{"formula": "Mn₂SiW(110)", "sg": "Fm3̄m", "case": "thickness t = 10.1 Å", "xc": "r²SCAN", "density of states within about 0.2 eV of the Fermi level [states/eV per atom]": 0.315, "spin polarisation near the Fermi level [%]": -56.07, "largest spin moment on one atom [μB]": 2.569}